Simulation summary

Task: estimate the LAK on r2SCAN geometries result for an H atom (neighbours Ga at 1.58 Å (which has 3 O); nearest O at 2.44 and 2.61 Å) at an O vacancy holding one H (charge 0; as H on metal; the missing O was bonded to 1 In, 2 Ga and 1 Zn; nearest metals Ga at 1.8 Å, In at 2.5 Å, Ga at 2.6 Å, Zn at 2.6 Å and Zn at 3.3 Å) in low-density non-crystalline InGaZnO4 (mass density 5.53 g/cm³) (remark: not checked against measurements; a learned potential made the glass; it may ionize in a larger cell; this form is never the stable one in HSE06).
Answer: isotropic ¹H hyperfine coupling 13.5 MHz, principal ¹H hyperfine value (smallest in size) 11.7 MHz, principal ¹H hyperfine value (middle in size) 12.6 MHz and principal ¹H hyperfine value (largest in size) 16.1 MHz